Crystal & Space group & Functional & Result \\
\hline
LiGaSe2O6 & No. 122 & r2SCAN shifted to the HSE06 gap & static refractive index n(0) 1.78; optical dielectric constant 3.18; index of refraction n for 589 nm light 1.81; long-wavelength Δn 0.065; birefringence at a wavelength of 589 nm 0.069; Abbe number (νd) 40 \\
Zn6Cu8Mn & No. 148 & r2SCAN & saturation magnetization 0.26 T; spin polarisation at the Fermi level 1 % \\
YbNa3Br6 & No. 5 & HSE06 & calculated bandgap energy 2.65 eV \\
LiCsAs & No. 12 & r2SCAN+rVV10 & E(VB) − E(VB−1) 0.37 eV \\
W2Ba6ON6 & No. 148 & r2SCAN & mean atomic volume 22.4 Å3/atom \\
AgCa2 & No. 12 & r2SCAN & optical reflectivity R at 450 nm 66 %; optical reflectivity R at 550 nm 71 %; optical reflectivity R at 633 nm 77 %; optical reflectivity R at 650 nm 78 % \\
Zn5Cu2Rh & No. 139 & r2SCAN & ρ × λ (worst axis) 17.0 ×10⁻¹⁶ Ω m² \\
ZnBaGeSe4 & No. 40 & r2SCAN+rVV10 & formation enthalpy -1.11 eV/atom \\
InAg2CsCl6 & No. 146 & r2SCAN+rVV10 shifted to the HSE06 gap & static refractive index n(0) 1.85; optical dielectric constant 3.44; index of refraction n for 589 nm light 1.90; long-wavelength Δn 0.007; birefringence at a wavelength of 589 nm 0.007; Abbe number (νd) 27 \\
SnCeLiCl6 & No. 163 & r2SCAN+U & NN Li–Cl separation 2.60 Å; NN Ce–Cl separation 2.77 Å; NN Sn–Cl separation 2.86 Å \\
Ba2ScO4 & I4/mmm & r2SCAN & ρ × λ (worst axis) 50.9 ×10⁻¹⁶ Ω m²; degree of transport spin polarisation -100 % \\
LaSr7 & No. 225 & r2SCAN & plasma frequency ωp 2.05 eV; root mean square (RMS) electron velocity on the Fermi surface 3.30 ×10⁵ m/s; ρλ 40.2 ×10⁻¹⁶ Ω m²; degree of transport spin polarisation -47 % \\
C15H10BrClO3 & P-1 & HSE06 & calculated direct band gap 4.17 eV; calculated band gap in the presence of spin-orbit coupling 4.13 eV \\
Sn3FeSr & No. 107 & r2SCAN & colour parameter L* 80; a* value -1; b* coordinate in CIELAB colour space 1; chroma C* 1 \\
Pt3CoLa2As4 & No. 115 & r2SCAN & partial DOS of La 5d states at EF per eV and La atom 0.22; partial DOS of La 4f states at EF per eV and La atom 0.062; partial DOS of Co 3d states at EF per eV and Co atom 0.22; partial DOS of Pt 5d states at EF per eV and Pt atom 0.14; partial DOS of As 4s states at EF per eV and As atom 0.018; partial DOS of As 4p states at EF per eV and As atom 0.17 \\
KCN5O3 & No. 13 & r2SCAN & formation enthalpy -0.17 eV/atom \\